DFT results

- ZrTa2Rh9 in P-3m1, -2% uniaxial strain along [11-20]: HSE03 mean atomic volume 14.4 Å³ per atom